DFT results

r2SCAN+rVV10 gives a vacuum-separated ZrO2 (100) slab containing 2 cation planes and constructed from the non-centrosymmetric orthorhombic structure (space group Pca2_1) (polar axis [001], F-substituted surfaces, 2 O per 26 Å² on each face exchanged for 2 F apiece) (remark: not checked against measurements; the k-mesh can miss a band edge) an ionisation energy (mean of both faces) of 9.70 eV, an electron affinity (mean of both faces) of 4.75 eV and a calculated band gap (counting any surface states) of 5.0 eV. r2SCAN+rVV10 gives a vacuum-separated HfO2 (110) slab containing 8 cation planes and constructed from the non-centrosymmetric orthorhombic structure (space group Pca2_1) (unpassivated film, in-plane lattice biaxially strained by +3%, c is the polar axis) (remark: the same calculation in HSE06 missed its lab check; the k-mesh can miss a band edge) an ionisation energy (from the bulk band edge, mean of both faces) of 6.23 eV. r2SCAN+rVV10 gives a vacuum-separated Hf0.5Zr0.5O2 (010) slab containing 6 cation planes and constructed from the non-centrosymmetric orthorhombic structure (space group Pca2_1) (polar axis c, Hf and Zr in alternate planes, in-plane lattice relaxed, with areas as cut, bare) (remark: not checked against measurements; the k-mesh can miss a band edge) an ionisation energy (mean of both faces) of 7.45 eV, an electron affinity (mean of both faces) of 3.29 eV and a calculated band gap (counting any surface states) of 4.2 eV.